Computed values

LDA run on tetragonal CdTi2 (space group I4/mmm), (1 1 0) surface, 10.1 Å thick film (remark: doubtful: it includes the strain energy of another functional's geometry) finished: surface energy = 2.0 J/m²
PW91 run on hexagonal PbCd (space group P-6m2), (11-20) surface, 8.5 Å thick film finished: surface energy = 0.4 J/m²
AM05 run on cubic HfNF (space group F-43m), (1 1 0) surface, 9.1 Å thick film (remark: doubtful: it includes the strain energy of another functional's geometry) finished: surface energy = 1.2 J/m²
GGA-PBE run on trigonal Ge2SiC (space group P3m1), (11-20) surface, 3.5 Å thick film (remark: doubtful: it includes the strain energy of another functional's geometry) finished: surface energy = 0.3 J/m²
PET-OMAD-S (machine-learned potential) run on CuPt-ordered GaP0.5As0.5 (space group R3m), (11-20) surface, 5.9 Å thick film finished: surface energy = 0.8 J/m²
PET-OMat-S (machine-learned potential) run on body-centered cubic K, (0 0 1) surface, 10.4 Å thick film finished: surface energy = 0.1 J/m² [experiment: K (Im-3m): mean surface energy 0.12 J/m²]
GGA-PBEsol run on hexagonal Ni2Ge (space group P63/mmc), (11-20) surface, 4.0 Å thick film finished: surface energy = 1.6 J/m²
GGA-PBE run on rhombohedral In2MgN2 (space group R-3m), (11-20) surface, 10.0 Å thick film finished: surface energy = 1.1 J/m²
PET-OMat-S (machine-learned potential) run on orthorhombic AlIn2As2Sb (space group Imm2), (0 1 0) surface, 6.4 Å thick film finished: surface energy = 0.5 J/m²
GGA-PBE run on MnP-type NiSi (space group Pnma), (100) surface, 7.6 Å film (remark: doubtful: it includes the strain energy of another functional's geometry) finished: surface energy = 2.2 J/m²
GGA-PBEsol run on monoclinic ordered Hf0.5Ti0.5Si2 (space group P2/c), (0 0 1) surface, 6.3 Å thick film finished: surface energy = 2.3 J/m²
GGA-PBEsol run on anatase TiO2, (1 1 0) surface, 6.7 Å thick film finished: surface energy = 1.4 J/m² [experiment: TiO2 (anatase, I41/amd): mean surface energy 0.74 J/m² (anhydrous surface)]
SCAN run on Ga3AlP3As (space group R3m), (11-20) surface, 5.8 Å film (remark: doubtful: it includes the strain energy of another functional's geometry) finished: surface energy = 1.0 J/m²
PET-OMat-S (machine-learned potential) run on rhombohedral InGaY2N4 (space group R-3m), (11-20) surface, 5.0 Å thick film finished: surface energy = 1.7 J/m²
WC run on rutile MgF2 (space group P42/mnm), (0 0 1) surface, 6.2 Å thick film (remark: doubtful: it includes the strain energy of another functional's geometry) finished: surface energy = 0.9 J/m²
SevenNet-l3i5 (machine-learned potential) run on tetragonal AlTa (space group P4/mmm), (1 1 0) surface, 11.9 Å thick film finished: surface energy = 2.0 J/m²
GGA-PBEsol run on Cu3Zn (space group Pmmm), (110) surface, 6.3 Å film finished: surface energy = 1.4 J/m²
GGA-PBE run on orthorhombic AlGa2As2Sb (space group Imm2), (1 0 0) surface, 6.3 Å thick film finished: surface energy = 0.6 J/m²
PET-OMAD-S (machine-learned potential) run on tetragonal Pd2CaGe2 (space group I4/mmm), (1 0 0) surface, 6.4 Å thick film finished: surface energy = 1.0 J/m²
GGA-PBEsol run on rhombohedral Cu3InO2 (space group R-3m), (0001) surface, 13.1 Å thick film finished: surface energy = 0.1 J/m²
GGA-PBEsol run on tetragonal MoGeSi (space group I4mm), (1 1 0) surface, 9.3 Å thick film (remark: doubtful: it includes the strain energy of another functional's geometry) finished: surface energy = 2.2 J/m²
PW91 run on cubic PdSe2, (0 1 0) surface, 12.5 Å thick film (remark: doubtful: it includes the strain energy of another functional's geometry) finished: surface energy = 0.2 J/m²
LDA run on β-Si3N4, (0001) surface, 7.3 Å thick film finished: surface energy = 3.3 J/m² [experiment: Si3N4 (phase not stated): mean surface energy 1.8 J/m² (clean powder surface)]
CHGNet 0.3.0 (machine-learned potential) run on w-BN, (11-20) surface, 7.7 Å thick film finished: surface energy = 1.2 J/m²